Simulation summary

With r²SCAN, we obtain for BeGaAsTe (Pca2_1, #29) a calculated energy gap of 1.67 eV.